DFT results

ordered Hf0.125Ti0.875Si [Pm] by r²SCAN+SOC -> density of states within about 0.4 eV of the Fermi level 0.362 states/eV per atom